{"formula": "ZrRuSi", "sg": "Pnma", "xc": "PET-OMAD-S (machine-learned potential)", "bulk modulus B_0 [GPa]": 176}